DFT results

| Crystal | Symmetry | Case | Functional | Remark | Result |
|---|---|---|---|---|---|
| amorphous SiO2 with 4.1 OH per nm² | - | thiophene adsorbed, 1.45 nm² cell, gas at 10 Pa | transition-state theory on optB88-vdW//r2SCAN+rVV10 | not checked against measurements; one patch of a glass that a learned potential made; the reference surface relaxed to a lower form; the slab has a lower form | log10 θ_eq of the intact molecule at 250 °C, neglecting reactions -4.5 |
| gas-phase reaction SnH2(NCMe) → SnH2 + MeCN | - | NCMe: acetonitrile | a collision-limit estimate on ωB97M(2)//PBE0-D3(BJ) | not checked against measurements | log10(k∞,max/s⁻¹) at 200 °C 9.8; log10(k∞,max/s⁻¹) at 300 °C 11.0; log10(k∞,max/s⁻¹) at 400 °C 11.7 |
| Si | - | Ag(Si)-H(i) associate, total magnetic moment 1 μB for q = -1 and 0 μB for q = -2 | HISS | this level is far from its measurements | ΔQ in the one-dimensional configuration coordinate diagram (-1/-2) 1.72 amu^½ Å; peak atomic displacement for the -1/-2 charge-state pair 0.13 angstrom |
| InGaZnO4 (amorphous, low density, 4.75 g/cm³) | - | O atom (bonded to 1 In, 1 Ga and 1 Zn; 2.82 Å from the defect) at an O vacancy (charge 0; the missing O was bonded to 2 In and 1 Ga; nearest metals In at 1.7 Å, Ga at 1.7 Å, In at 1.8 Å, Zn at 3.4 Å and In at 3.8 Å) | r2SCAN meta-GGA | not checked against measurements; a learned potential made the glass; with the core hole its sign may differ | initial-state oxygen 1s core-electron binding energy minus its mean value in the film without defects 0.26 eV; initial-state contribution to the O 1s binding energy shift, referenced to the same atom with no defect present 0.19 eV |
| (110) face of rutile TiO2 without adsorbates | - | etch step F2(g) → F (on 1 O) + F (on 1 Ti) (F2 breaking its F-F bond), lateral cell area of 1.15 nm² | RPBE//r2SCAN+rVV10 | not checked against measurements; a barrierless path may exist; sensitive to the slab's thickness | forward activation barrier starting from the adsorbed reactant 0.10 eV; energy of the TS referenced to the separated reactants 0.24 eV; reverse barrier 2.19 eV; overall activation energy, taken as the largest climb from any state to a later one 0.24 eV |
| gas-phase dissociation Sn(vinyl)3⁻ → Sn(vinyl)2 + C2H3⁻ | - | - | ωB97M-V//ωB97X-D3(BJ) | not checked against measurements | 0 K dissociation energy 3.12 eV |
| the aqueous cleavage of the Si-Si bond of SiF-Si under the dimer of a nine-atom cage cut from Si(100) and capped with H (a cluster model of silicon) by OH⁻ | - | 3 further explicit waters, etchant at 1 mol/L, associative path | r2SCAN-D4/SMD//B3LYP-D4 | this method missed its lab check | relative Gibbs energy of the post-reaction complex (25 °C, separated reactants as zero) -109.2 kJ mol⁻¹ |
| amorphous HfO2 with 6.7 OH per nm² | - | H2O adsorbed on a full inhibitor layer of methanesulfonic acid (bound by MeSO3H + OH* → CH3SO3* + H2O; 4.2 per nm²), 1.19 nm² cell | transition-state theory on ωB97M-V//r2SCAN+rVV10 | r2SCAN+rVV10 missed its lab check on layers' densities and losses; one patch of a glass that a learned potential made | Arrhenius activation energy of molecular desorption at 250 °C 0.91 eV; log10 of the rate constant for non-dissociative desorption in s⁻¹ at 150 °C 5.7; log10 of the rate constant for non-dissociative desorption in s⁻¹ at 250 °C 7.8; log10 of the rate constant for non-dissociative desorption in s⁻¹ at 350 °C 9.2; log10 of the rate constant for non-dissociative desorption in s⁻¹ at 450 °C 10.2 |
| gas-phase dissociative ionization e⁻ + BH(OMe)2 → B(OMe)2 + H⁺ + 2 e⁻ | - | - | r2SCAN-D4//ωB97X-D3(BJ) | not checked against measurements | 0 K thermochemical limit for the reaction 17.94 eV |
| CoAl | Pm-3m | suspended 1.27 nm diameter [100]-oriented nanowire, 32-atom Al16Co16 repeat unit, competing spin configuration, largest moment 1.74 μB, sum of moments 5.3 μB | r2SCAN on rescaled PBEsol geometries | - | total energy per 32-atom cell referenced to the spin configuration whose moments reach 1.74 μB and add up to 5.08 μB -0.002 eV |
| Si2CN4 | Aea2 | interstitial B | HSE06 hybrid DFT | a lower state may be missing; this method missed its lab check on levels | no-phonon line energy for hole trapping by the defect in charge state 0 2.94 eV; relaxation energy for hole capture in charge state 0 1.89 eV; average vibrational quantum for hole capture by a center of charge 0 103 meV; Huang–Rhys factor (lower bound) for hole capture in the 0 charge state 18.3; classical barrier for nonradiative hole capture in charge state 0 0.15 eV |
| third transition state for In–As bond cleavage in In(OH)2(H2O)-AsH2 (InAs cluster model) by HBr in water | - | 3 further explicit waters, etchant at 1 mol/L, its parts already together, a path on which the metal first binds the new group; at this point: In-As breaks | B3LYP-D4/C-PCM | - | distance between the central In and the leaving As 3.406 angstrom; absolute value of the imaginary frequency 49 cm^-1 |